* MgZn2Sc2O6 (R3m): PBEsol (remark: doubtful) CBM effective mass 0.36 mₑ
* AuK3Rb2O2Te (Pmm2, no. 25), in the Rb2K3AgO2Te lattice: r2SCAN calculated minimum vertical band gap 1.590 eV
* KHCl2 (R-3m, no. 166): vdW-DF2 average volume per atom 30.6 Å³/atom
* Be2CuAlS4 (I-42m): r2SCAN static relative permittivity 7.8
* Sn2S2SeTe (P3m1), -1% uniaxial strain along [1-100]: HSE06+D3(BJ) average volume per atom 24.2 Å³/atom
* ordered Ta0.5Nb1.5Sn (Amm2, no. 38): PBEsol incompressibility 169 GPa
* Al3Rh2Ru (P4/mmm, no. 123): HSE06 (remark: without LO-TO splitting) highest Γ-point phonon frequency 405 cm⁻¹
* Ga3La2Mg (P4/mmm, no. 123): r2SCAN density of electronic states g(E) within roughly 0.2 eV on either side of the Fermi level 0.562 states/eV per atom, modulus of rigidity (Hill average) 27.27 GPa, Young's modulus E in the Hill approximation 70.40 GPa, elastic stiffness constant C11 66.70 GPa, elastic stiffness constant C12 49.20 GPa, elastic stiffness constant C13 42.03 GPa
* Ga2LaCaSi2 (P-3m1, no. 164): HSE06 density of electronic states g(E) within roughly 0.4 eV on either side of the Fermi level 0.300 states/eV per atom
* CaGeF6 (R-3m, no. 166): LDA orientationally averaged effective hole mass (harmonic average) 2.535 mₑ
* V2ZrN (P4/nmm, no. 129): SevenNet-l3i5 (machine-learned potential) modulus of rigidity (Hill average) 63.80 GPa, Young's modulus E in the Hill approximation 171.1 GPa, elastic stiffness constant C11 323.1 GPa, elastic stiffness constant C12 178.3 GPa, elastic stiffness constant C13 94.24 GPa, elastic stiffness constant C33 264.4 GPa
* Sn6SeTe5 (C2/m, no. 12), in the Pb6SeTe5 lattice: PBEsol mean nearest-neighbor separation 3.136 angstrom, mean distance between the tin site and the 6 closest atoms 3.195 angstrom